Simulation summary

Q: What does r²SCAN+rVV10 give for ZB Ga<sub>0.75</sub>Sc<sub>0.25</sub>N containing 2.08% lanthanum (cation basis) (stress-free, one quasi-random Ga35Sc12LaN48 cell) (remark: the same calculation in HSE06 missed its lab check)?
A: The calculated band gap (counting any defect levels) is 2.37 eV.

Q: What does ωB97M-V/SMD//B3LYP-D4 with no outer waters give for the aqueous [Fe(C<sub>5</sub>H<sub>7</sub>O<sub>2</sub>)(H<sub>2</sub>O)<sub>4</sub>]²⁺ ion (octahedral, sextet, ligand bound by 2 carbonyl O; ligand, in any protonation state: acetylacetonate)?
A: The intrinsic atomic orbital charge on Fe is 1.94 e, the intrinsic atomic orbital charge on the acetylacetonate ligand is -0.45 e, the mean intrinsic atomic orbital charge per water ligand is 0.13 e, the intrinsic atomic orbital charge on the most positive H is 0.449 e and the spin population on Fe is 4.33.